First-principles data

Calculations on neutral tellurium on the antimony site (site 1 of 2) in tetragonal Ba8Sb5Te (I-4) (28 atoms/cell) with HSE06 (remark: doubtful: the average over energy may be far from the value at the Fermi level itself, and can even change the other way) yield a mean density of states in a window of roughly ±0.4 eV centred on EF of 0.517 states/eV per atom. Calculations on a neutral Mg vacancy (site 5 of 5) in CaMg14Hf (P4/mmm) (32-atom cell, from the pure elements) with MACE-MPA-0 (machine-learned potential) yield a formation energy E_f of 1.0 eV. Calculations on trigonal Ba3Ti2MnO9 (P-3m1) with r²SCAN+rVV10 yield a largest single-site spin moment (m_max) of 2.612 Bohr magnetons. With CHGNet 0.3.0 (machine-learned potential), we obtain for BaV2F6 (P-31m) (remark: not the ground state) an atomic volume of 17 Å3/atom. Calculations on the (110) surface of Co3Pt5 (P4/mmm) (7.6 Å film) with BEEF-vdW yield a mean density of states in a window of roughly ±0.2 eV centred on EF of 1.281 states/eV per atom, a DOS spin polarization near EF of -52.96 % and a largest single-site spin moment (m_max) of 2.056 Bohr magnetons. With optPBE-vdW, we obtain for the (101) surface of Ba3In2O4S2 (I4/mmm) (8.4 Å film) an EA of 4.2 eV. Calculations on the (010) surface of La4N2SSe2 (C2/m) (4.0 Å film) with HSE06 yield an EA of 1.9 eV. With MACE-MPA-0 (machine-learned potential), we obtain for Rh4InSn6 (I-42m) a lowest ω_opt(Γ) (< 0 if imaginary) of 52.44 cm⁻¹. Calculations on a calcium dopant on a copper site in chalcopyrite CuGaS2 (1 out of 10) with r2SCAN yield an energy of substitution of -0.8 eV. Calculations on hexagonal Ru2B3 (P63/mmc) with r2SCAN (remark: doubtful: the k-mesh, or the interpolation on it, may be too coarse) yield a mean density of states in a window of roughly ±0.4 eV centred on EF of 0.200 states/eV per atom. Calculations on Nb substituting for Ta (site 2 of 4) in Ta4WC2N3 (P3m1) (1 in 16) with PBEsol yield an energy of substitution of 0.0 eV. Calculations on Al2SeSTe (Cc) with r²SCAN+D3(BJ) (remark: doubtful: it includes the strain energy of another functional's geometry) yield a formation energy of -1.0 eV per atom. Calculations on tetragonal Sr3MgIn2(110) surface (P4/mmm) (slab thickness = 8.6 Å) with PET-OMat-S (machine-learned potential) yield a surface formation energy of 0.4 J m-2. Calculations on a freestanding sheet of rhombohedral SbSeCl (R-3m) (1-layer) with r²SCAN+D3(BJ) yield a hole effective mass (harmonic mean over directions) of 0.959 m_0. Calculations on orthorhombic La2SnSe5(100) surface (Pbam) (slab thickness = 4.0 Å) with LDA yield an ionization potential of 6.1 eV. Calculations on a neutral vacancy on the gallium sublattice (4-fold site) in hexagonal Ba2Sr3InGa5 (P-6m2) (33-atom supercell, elemental reference states) with PBEsol yield a formation energy E_f of 1.5 eV. With ωB97X, we obtain for SiS (Imma) a theoretical band gap of 5.4 eV. Calculations on Hf substituting for V in VMo7 (R-3m) (1 in 4) with optPBE-vdW yield a mean density of states in a window of roughly ±0.4 eV centred on EF of 0.575 states/eV per atom. With vdW-DF2, we obtain for tetragonal WCoNi2(100) surface (I4/mmm) (slab thickness = 7.0 Å) (remark: doubtful: it includes the strain energy of another functional's geometry) a surface formation energy of 2.4 J m-2. With PET-OMat-S (machine-learned potential), we obtain for V3WRu2 (Cmmm) a lowest ω_opt(Γ) (< 0 if imaginary) of 117.8 cm⁻¹. With HSE06+D3, we obtain for a sheet of Hf2Se3Te (Pm) (2 layers) a mean nearest-neighbour distance of 2.693 Å, a height difference Δz between the highest and lowest atoms of 9.925 Å and a mean layer spacing of 6.555 Å. Calculations on tetragonal Pt2Pd(110) surface (I4/mmm) (slab thickness = 5.9 Å) with HSE06 yield a theoretical band gap of 0.0 eV. With r²SCAN+D3(BJ)-ATM, we obtain for triclinic TiAgF6 (P-1) a theoretical max. energy gap near EF of 2.398 eV and a theoretical E_gap (HOMO-LUMO) of 0.687 eV. Calculations on TlHClBr (Cm) with HISS yield a theoretical band gap of 4.5 eV. Calculations on orthorhombic TaIr5(100) surface (Cmmm) (slab thickness = 7.7 Å) with r²SCAN+SOC yield a mean density of states in a window of roughly ±0.2 eV centred on EF of 1.016 states/eV per atom. Calculations on a freestanding sheet of monoclinic Ti2STe3 (Pm) (2 monolayers) with r²SCAN+D3(BJ) yield a mean density of states in a window of roughly ±0.2 eV centred on EF of 0.332 states/eV per atom. With HSE06, we obtain for orthorhombic Cu2GeS2Se(010) surface (Imm2) (slab thickness = 5.6 Å) (remark: doubtful: it includes the strain energy of another functional's geometry) a surface formation energy of 0.3 J m-2. With HSE06, we obtain for the (110) surface of W2MoCo3 (Pmm2) (4.3 Å film) a theoretical band gap of 0.0 eV. Calculations on rhombohedral Mg3Au2Ag2 (R-3m) with MACE-MPA-0 (machine-learned potential) yield a c44 of 17.49 GPa, a Poisson's ratio νH in the Hill approximation of 0.382, a polycrystalline longitudinal sound velocity of 3.176 km/s, a transverse elastic wave velocity in the polycrystal of 1.388 km/s and a Debye characteristic temperature from elastic data of 177.2 K. With HSE12s, we obtain for monoclinic Hf2RuAu6 (C2/m) a theoretical band gap of 0.0 eV. With PET-OMat-S (machine-learned potential), we obtain for a neutral platinum interstitial in hexagonal SrLaPt2P2 (P63/mmc) (48-atom supercell, elemental reference states) a formation energy E_f of 0.9 eV. With HSE06, we obtain for monoclinic RbKSb2S4(100) surface (C2) (slab thickness = 11.4 Å) an EA of 2.8 eV.